Relaxed structures from a DFT study of the reaction Al(N(CH3)2)3* → Al(N(CH3)2)2* + N(CH3)2* on Al-terminated θ-CuAl2(001) precovered with 6.6 I per nm²

They can include metastable forms and reference structures, such as a clean host or a free molecule. Learned potentials proposed many of the starting structures, and made any amorphous part.

A slab (Al80Cu30I12), relaxed in rev-vdW-DF2 with the first 60 atoms held:
122
Lattice="13.5152 0 0 0 13.5152 0 0 0 27.5" pbc="T T F"
Al 2.275 0.068 6
Al 5.474 0.428 6
Al 13.447 2.275 6
Al 3.131 2.635 6
Al 7.681 2.771 6
Al 10.88 3.131 6
Al 5.338 4.978 6
Al 8.537 5.338 6
Al 13.087 5.474 6
Al 2.771 5.834 6
Al 10.744 7.681 6
Al 0.428 8.041 6
Al 4.978 8.177 6
Al 8.177 8.537 6
Al 2.635 10.384 6
Al 5.834 10.744 6
Al 10.384 10.88 6
Al 0.068 11.24 6
Al 8.041 13.087 6
Al 11.24 13.447 6
Cu 0 0 7.218
Cu 9.461 1.352 7.218
Cu 5.406 2.703 7.218
Cu 1.352 4.055 7.218
Cu 10.812 5.406 7.218
Cu 6.758 6.758 7.218
Cu 2.703 8.109 7.218
Cu 12.164 9.461 7.218
Cu 8.109 10.812 7.218
Cu 4.055 12.164 7.218
Al 3.987 0.924 8.435
Al 7.186 1.284 8.435
Al 11.736 1.419 8.435
Al 1.419 1.779 8.435
Al 9.393 3.627 8.435
Al 12.591 3.987 8.435
Al 3.627 4.122 8.435
Al 6.826 4.482 8.435
Al 1.284 6.33 8.435
Al 4.482 6.69 8.435
Al 9.033 6.826 8.435
Al 12.232 7.186 8.435
Al 6.69 9.033 8.435
Al 9.889 9.393 8.435
Al 0.924 9.529 8.435
Al 4.122 9.889 8.435
Al 12.096 11.736 8.435
Al 1.779 12.096 8.435
Al 6.33 12.232 8.435
Al 9.529 12.591 8.435
Cu 0 0 9.653
Cu 9.461 1.352 9.653
Cu 5.406 2.703 9.653
Cu 1.352 4.055 9.653
Cu 10.812 5.406 9.653
Cu 6.758 6.758 9.653
Cu 2.703 8.109 9.653
Cu 12.164 9.461 9.653
Cu 8.109 10.812 9.653
Cu 4.055 12.164 9.653
Al 10.978 3.092 10.719
Al 5.245 5.013 10.707
Al 10.406 10.937 10.718
Al 3.115 2.59 10.838
Al 8.513 5.235 10.804
Al 2.744 5.824 10.848
Al 10.662 7.736 10.774
Al 0.111 11.241 10.815
Al 8.007 13.078 10.816
Al 2.247 0.049 10.945
Al 5.45 0.414 10.866
Al 13.47 2.244 10.889
Al 7.674 2.746 10.91
Al 13.117 5.451 10.897
Al 0.464 8.016 10.86
Al 4.995 8.214 10.871
Al 8.148 8.578 10.884
Al 2.669 10.397 10.906
Al 5.835 10.771 10.884
Al 11.23 13.452 10.91
Cu 9.425 1.326 12.078
Cu 5.414 2.673 12.094
Cu 10.862 5.389 12.116
Cu 6.783 6.783 12.086
Cu 12.189 9.488 12.069
Cu 8.133 10.816 12.118
Cu 1.336 4.043 12.185
Cu 2.759 8.085 12.177
Cu 4.045 12.193 12.209
Cu 13.467 13.475 12.171
Al 9.065 6.834 12.941
Al 12.267 7.214 12.944
Al 7.115 1.057 13.08
Al 9.709 3.503 13.121
Al 6.559 4.571 13.066
Al 0.978 9.627 13.11
Al 1.452 1.76 13.202
Al 6.573 9.076 13.199
Al 4.103 0.929 13.336
Al 11.661 1.361 13.299
Al 3.686 3.984 13.256
Al 4.614 6.712 13.305
Al 4.049 9.947 13.349
Al 10.123 9.976 13.269
Al 9.548 12.654 13.271
Al 12.589 3.917 13.354
Al 12.368 11.602 13.443
Al 6.322 12.008 13.422
Al 1.892 6.078 13.484
Al 1.815 12.216 13.494
I 8.104 4.118 15.233
I 0.313 7.524 15.208
I 9.649 8.125 15.237
I 10.282 0.535 15.612
I 1.229 0.65 15.648
I 5.203 1.143 15.746
I 5.494 7.407 15.732
I 2.861 4.415 15.783
I 3.08 10.554 15.772
I 7.071 11.24 15.838
I 12.251 4.175 15.948
I 12.483 10.96 16.003
